When Ag4Ni5 in #139 is calculated with EAM (force field), the Hill-averaged shear modulus GH is 31.88 GPa, the polycrystalline Young's modulus (Hill) is 86.81 GPa, the c11 is 117.9 GPa, the c12 is 88.87 GPa, the c13 is 101.2 GPa and the c33 is 130.7 GPa.

We ran PET-OMat-S+D3(BJ) (machine-learned potential) on As2S2Se in #166 (cell parameters taken from Sc2S2Se) and found that its Hill-averaged shear modulus GH is 16.97 GPa, its polycrystalline Young's modulus (Hill) is 42.39 GPa, its c11 is 79.91 GPa, its c12 is 33.24 GPa, its c13 is 12.64 GPa and its c33 is 25.77 GPa.

We ran MACE-MPA-0 (machine-learned potential) on MnPt2 in #141 and found that its Hill-averaged shear modulus GH is 74.39 GPa, its polycrystalline Young's modulus (Hill) is 197.7 GPa, its Hill-averaged Poisson ratio is 0.329, its vL (polycrystal) is 4.259 km s⁻¹, its polycrystalline transverse sound velocity is 2.150 km s⁻¹ and its θD from the mean sound velocity is 289.0 K.

We ran MACE-MPA-0 (machine-learned potential) on Fe4C2AsSe in P-6m2 and found that its Hill-averaged shear modulus GH is 20.26 GPa, its polycrystalline Young's modulus (Hill) is 57.16 GPa, its c11 is 186.7 GPa, its c12 is 98.92 GPa, its c13 is 64.03 GPa and its c33 is 149.0 GPa.

When ZnLi7 in #225 is calculated with SevenNet-0 (machine-learned potential), the Hill-averaged shear modulus GH is 7.96 GPa, the polycrystalline Young's modulus (Hill) is 21.19 GPa, the c11 is 24.62 GPa, the c12 is 19.17 GPa, the c44 is 15.70 GPa and the Hill-averaged Poisson ratio is 0.332.

We ran MACE-MPA-0 (machine-learned potential) on Al5N4P in #119 and found that its Hill-averaged shear modulus GH is 80.86 GPa, its polycrystalline Young's modulus (Hill) is 208.2 GPa, its c11 is 275.2 GPa, its c12 is 77.05 GPa, its c13 is 133.8 GPa and its c33 is 231.0 GPa.

We ran SevenNet-l3i5+D3(BJ) (machine-learned potential) on Sc2InB2N5 in #2 and found that its Hill-averaged shear modulus GH is 78.76 GPa, its polycrystalline Young's modulus (Hill) is 205.3 GPa, its Hill-averaged Poisson ratio is 0.304, its vL (polycrystal) is 7.713 km s⁻¹, its polycrystalline transverse sound velocity is 4.096 km s⁻¹ and its θD from the mean sound velocity is 622.6 K.

When Cu3BiTe4 in #215 is calculated with MACE-MPA-0 (machine-learned potential), the Hill-averaged shear modulus GH is 8.20 GPa, the polycrystalline Young's modulus (Hill) is 23.09 GPa, the c11 is 50.40 GPa, the c12 is 37.14 GPa, the c44 is 9.45 GPa and the Hill-averaged Poisson ratio is 0.407.

We ran MACE-MPA-0 (machine-learned potential) on CrFe3 in #194 and found that its Hill-averaged shear modulus GH is 54.68 GPa, its polycrystalline Young's modulus (Hill) is 137.7 GPa, its c11 is 208.5 GPa, its c12 is 84.18 GPa, its c13 is 12.79 GPa and its c33 is 224.3 GPa.

When MgZn8 in #139 is calculated with PET-OMAD-S (machine-learned potential), the Hill-averaged shear modulus GH is 5.67 GPa, the polycrystalline Young's modulus (Hill) is 16.63 GPa, the c11 is 92.19 GPa, the c12 is 91.48 GPa, the c13 is 70.61 GPa and the c33 is 113.6 GPa.

We ran PET-OMat-S (machine-learned potential) on SC16 GaAs in #205 and found that its Hill-averaged shear modulus GH is 36.20 GPa, its polycrystalline Young's modulus (Hill) is 89.41 GPa, its c11 is 105.6 GPa, its c12 is 31.48 GPa, its c44 is 35.65 GPa and its Hill-averaged Poisson ratio is 0.235. Experimentally, GaAs (F-43m) has a Young's modulus of 119 GPa (single crystal) and a Poisson's ratio of 0.24. Experimentally, GaAs (phase not stated) has a shear modulus of 46.6 GPa (isotropic average).

When Fr8Pd4SbP3 in Imm2 is calculated with PET-MAD-S 1.6 (machine-learned potential), the Hill-averaged shear modulus GH is 6.97 GPa, the polycrystalline Young's modulus (Hill) is 18.94 GPa, the Hill-averaged Poisson ratio is 0.358, the vL (polycrystal) is 2.147 km s⁻¹, the polycrystalline transverse sound velocity is 1.009 km s⁻¹ and the θD from the mean sound velocity is 101.7 K.

When AgInTeSe in P1 (P1 order with 58% unlike pairs) is calculated with MACE-MPA-0 (machine-learned potential), the Hill-averaged shear modulus GH is 11.93 GPa, the polycrystalline Young's modulus (Hill) is 32.37 GPa, the highest Γ-point phonon frequency of the simulation cell is 181.2 cm-1, the total energy with respect to the I212121-ordered phase is -1.106 meV per atom, the Hill-averaged Poisson ratio is 0.356 and the vL (polycrystal) is 3.101 km s⁻¹.

We ran DFT-PBEsol on Y2Se3 in #164 and found that its Hill-averaged shear modulus GH is 14.50 GPa, its polycrystalline Young's modulus (Hill) is 40.29 GPa, its c11 is 78.64 GPa, its c12 is 55.30 GPa and its c13 is 53.03 GPa.

When W6CoPtNi4 in #38 is calculated with PET-OMat-S (machine-learned potential), the Hill-averaged shear modulus GH is 94.38 GPa, the polycrystalline Young's modulus (Hill) is 251.8 GPa, the Hill-averaged Poisson ratio is 0.334, the vL (polycrystal) is 4.864 km s⁻¹, the polycrystalline transverse sound velocity is 2.427 km s⁻¹ and the θD from the mean sound velocity is 338.4 K.

We ran PET-OMat-S (machine-learned potential) on UPt4Ag in #216 and found that its Hill-averaged shear modulus GH is 87.37 GPa, its polycrystalline Young's modulus (Hill) is 225.2 GPa, its c11 is 262.4 GPa, its c12 is 135.5 GPa, its c44 is 108.2 GPa and its Hill-averaged Poisson ratio is 0.289.

We ran MACE-MPA-0 (machine-learned potential) on MgCd in #123 and found that its Hill-averaged shear modulus GH is 11.36 GPa, its polycrystalline Young's modulus (Hill) is 30.89 GPa, its relative energy E_rel (reference: Pmma structure) is 9.29 meV per atom, its Hill-averaged Poisson ratio is 0.360, its vL (polycrystal) is 3.147 km s⁻¹ and its polycrystalline transverse sound velocity is 1.473 km s⁻¹.

When Pd7Ge4 in #44 is calculated with MACE-MPA-0 (machine-learned potential), the Hill-averaged shear modulus GH is 25.92 GPa, the polycrystalline Young's modulus (Hill) is 72.84 GPa, the Hill-averaged Poisson ratio is 0.405, the vL (polycrystal) is 4.067 km s⁻¹, the polycrystalline transverse sound velocity is 1.623 km s⁻¹ and the θD from the mean sound velocity is 217.8 K.

When MgY3Ga2 in #123 is calculated with PET-MAD-S 1.6 (machine-learned potential), the Hill-averaged shear modulus GH is 24.55 GPa, the polycrystalline Young's modulus (Hill) is 64.13 GPa, the c11 is 76.41 GPa, the c12 is 46.73 GPa, the c13 is 46.02 GPa and the c33 is 67.32 GPa.

When FeNi5 in Cmmm is calculated with SevenNet-l3i5 (machine-learned potential), the Hill-averaged shear modulus GH is 76.95 GPa, the polycrystalline Young's modulus (Hill) is 204.0 GPa, the Hill-averaged Poisson ratio is 0.325, the vL (polycrystal) is 5.794 km s⁻¹, the polycrystalline transverse sound velocity is 2.949 km s⁻¹ and the θD from the mean sound velocity is 443.4 K.

We ran PET-OMat-S (machine-learned potential) on Ta4BC in #127 and found that its Hill-averaged shear modulus GH is 158.4 GPa, its polycrystalline Young's modulus (Hill) is 395.5 GPa, its c11 is 503.5 GPa, its c12 is 117.8 GPa, its c13 is 165.0 GPa and its c33 is 451.4 GPa.

We ran SevenNet-0 (machine-learned potential) on CsLaSn2O6 in #123 and found that its Hill-averaged shear modulus GH is 77.04 GPa, its polycrystalline Young's modulus (Hill) is 194.9 GPa, its c11 is 231.9 GPa, its c12 is 93.93 GPa, its c13 is 85.67 GPa and its c33 is 248.1 GPa.

We ran PET-OMat-S (machine-learned potential) on Sc2CS in #115 and found that its Hill-averaged shear modulus GH is 28.37 GPa, its polycrystalline Young's modulus (Hill) is 76.71 GPa, its c11 is 144.8 GPa, its c12 is 36.73 GPa, its c13 is 72.08 GPa and its c33 is 128.0 GPa.

We ran PET-OMat-S (machine-learned potential) on In4AlPSb4 in R3m and found that its Hill-averaged shear modulus GH is 19.34 GPa, its polycrystalline Young's modulus (Hill) is 50.17 GPa, its c11 is 68.30 GPa, its c12 is 30.44 GPa, its c13 is 22.64 GPa and its c33 is 83.91 GPa.